First-principles data

Compound & Symmetry & experimental value & Functional & Calculated maximum gap around the Fermi energy [eV] & Calculated electronic gap between occupied and empty levels [eV] \\
\hline
AlP & Pa-3 & AlP (F-43m): band gap 2.45 eV (300 K) & PBE0 & 2.487 & 2.487 \\
In3Ga9Te2SeS9 & P31m & - & HSE06 & 1.757 & 1.757 \\